Computed values

r2SCAN predicts that Al2O3-SiO2-P2O5-B2O3 glass (39.1 mol% Al2O3, 9.4 mol% P2O5 and 7.8 mol% B2O3, balance SiO2) (remark: a learned potential made the glass) has a static dielectric constant of 4.94. r²SCAN+rVV10 gives HfO2-Ga2O3-ZrO2-Ta2O5 glass (18.1 mol% ZrO2, 16.3 mol% Ga2O3 and 4.2 mol% Ta2O5, balance HfO2) (remark: a learned potential made the glass) a density of 7.670 g/cm³, a Young's modulus of 134 GPa, a mean coordination of the cations of 5.88, a mean bond length of 2.058 Å and a formation energy of -3.23 eV/atom. r2SCAN gives Se49S33As18 glass (remark: a learned potential made the glass) a static dielectric constant of 8.27. r²SCAN with HSE06's shift gives amorphous Ge49Sb15Se36 (remark: a learned potential made the glass; this method failed a lab check: Tauc gap, between like materials) a calculated Tauc gap of 0.624 eV. r²SCAN+rVV10 predicts that amorphous Si62Al30Zn8 oxide (remark: a learned potential made the glass) has a density of 2.568 g/cm³, a Young's modulus of 81.6 GPa, a mean coordination of the cations of 4.08, a mean bond length of 1.701 Å and a formation energy of -2.93 eV/atom. r²SCAN with HSE06's shift gives Te36Sb31Si19Ga14 glass (remark: a learned potential made the glass) a refractive index at 1550 nm of 4.407. r2SCAN predicts that Se49Ge46Te5 glass (remark: a learned potential made the glass) has a static dielectric constant of 18.5. r²SCAN with HSE06's shift gives SiO2-B2O3-P2O5 glass (21.7 mol% B2O3 and 9.9 mol% P2O5, balance SiO2) (remark: a learned potential made the glass) a calculated Tauc gap of 7.94 eV and a refractive index at 633 nm of 1.480. r²SCAN with HSE06's shift gives Se37Sb25Te25Ge13 glass (remark: a learned potential made the glass; this method failed a lab check: Tauc gap, between like materials) a calculated Tauc gap of 1.09 eV. r2SCAN predicts that amorphous Zn80W20 oxide (remark: a learned potential made the glass) has a static dielectric constant of 13.1. r2SCAN gives Fe67Nb20B13 glass (remark: a learned potential made the glass) a density of 7.790 g/cm³, a mean coordination of 12.3, a mean bond length of 2.596 Å and a formation energy of 0.0657 eV/atom. r2SCAN gives Se55S28Ge17 glass (remark: a learned potential made the glass) a static dielectric constant of 6.76. r²SCAN with HSE06's shift predicts that Se48Te27Ge20Sb5 glass (remark: a learned potential made the glass) has a refractive index at 1550 nm of 2.981. r²SCAN+rVV10 predicts that SnO2-GeO2-WO3-ZnO glass (30 mol% GeO2, 20 mol% WO3 and 15 mol% ZnO, balance SnO2) (remark: a learned potential made the glass) has a density of 5.613 g/cm³, a Young's modulus of 72.2 GPa, a mean coordination of the cations of 4.99, a mean bond length of 1.932 Å and a formation energy of -1.83 eV/atom. r²SCAN with HSE06's shift predicts that Se50Si26S24 glass (remark: a learned potential made the glass; this method failed a lab check: Tauc gap, between like materials) has a calculated Tauc gap of 2.18 eV. r²SCAN+rVV10 gives CaO-SiO2-B2O3-Al2O3 glass (34.6 mol% SiO2, 13.6 mol% B2O3 and 9.9 mol% Al2O3, balance CaO) (remark: a learned potential made the glass) a density of 2.747 g/cm³, a Young's modulus of 72.8 GPa, a mean coordination of the cations of 4.68, a mean bond length of 1.982 Å and a formation energy of -3.09 eV/atom. r²SCAN with HSE06's shift predicts that amorphous Si12Te50S38 (remark: a learned potential made the glass; this method failed a lab check: Tauc gap, between like materials) has a calculated Tauc gap of 0.812 eV. r²SCAN with HSE06's shift gives Si0.53B0.47O1.24N0.35 glass (remark: a learned potential made the glass) a calculated Tauc gap of 5.16 eV and a refractive index at 633 nm of 1.563. r²SCAN with HSE06's shift gives Te39Se27As23In11 glass (remark: a learned potential made the glass) a refractive index at 1550 nm of 3.825. r²SCAN with HSE06's shift gives ZnO-SiO2-In2O3 glass (30.9 mol% SiO2 and 3.1 mol% In2O3, balance ZnO) (remark: a learned potential made the glass) a refractive index at 633 nm of 1.799. r²SCAN+rVV10 gives S50Si25Ag20Ga5 glass (remark: a learned potential made the glass) a density of 3.709 g/cm³, a Young's modulus of 39.9 GPa, a mean coordination of 3.75, a mean bond length of 2.413 Å and a formation energy of -0.386 eV/atom. r²SCAN+rVV10 predicts that amorphous Si61K30Mg9 oxide (remark: a learned potential made the glass) has a density of 2.303 g/cm³, a Young's modulus of 44.6 GPa, a mean coordination of the cations of 4.87, a mean bond length of 2.188 Å and a formation energy of -2.85 eV/atom. r2SCAN predicts that amorphous Ti75Pb15Bi10 oxide (remark: a learned potential made the glass) has a static dielectric constant of 31.9. r²SCAN+rVV10 predicts that SiO2-La2O3-CaO glass (23.5 mol% La2O3 and 12.3 mol% CaO, balance SiO2) (remark: a learned potential made the glass) has a density of 4.270 g/cm³, a Young's modulus of 72.8 GPa, a mean coordination of the cations of 5.52, a mean bond length of 2.171 Å and a formation energy of -3.37 eV/atom. r²SCAN with HSE06's shift predicts that S50Sb23Se20Ge7 glass (remark: a learned potential made the glass; this method failed a lab check: Tauc gap, between like materials) has a calculated Tauc gap of 1.85 eV. r²SCAN with HSE06's shift gives Se52Ge26S22 glass (remark: a learned potential made the glass) a refractive index at 1550 nm of 2.291. r2SCAN predicts that Co77B18Ni5 glass (remark: a learned potential made the glass) has a density of 8.454 g/cm³, a mean coordination of 12.2, a mean bond length of 2.410 Å and a formation energy of 0.0403 eV/atom. r²SCAN with HSE06's shift gives SiO2-Al2O3-Y2O3 glass (23.3 mol% Al2O3 and 10 mol% Y2O3, balance SiO2) (remark: a learned potential made the glass) a calculated Tauc gap of 6.60 eV and a refractive index at 633 nm of 1.608. r2SCAN gives amorphous Si40Al30P30 oxide (remark: a learned potential made the glass) a static dielectric constant of 4.48. r2SCAN predicts that SiO2-Al2O3-La2O3 glass (15.6 mol% Al2O3 and 14.3 mol% La2O3, balance SiO2) (remark: a learned potential made the glass) has a formation energy of -3.157 eV/atom. r²SCAN with HSE06's shift gives amorphous N55Si45 at 2.714 g/cm³ (remark: a learned potential made the glass; this method failed a lab check: refractive index) a refractive index at 633 nm of 2.156. r²SCAN+rVV10 gives Si0.6Al0.4O1.52N0.19 glass (remark: a learned potential made the glass) a density of 2.585 g/cm³, a Young's modulus of 103 GPa, a mean coordination of the cations of 4.10, a mean bond length of 1.710 Å and a formation energy of -2.78 eV/atom.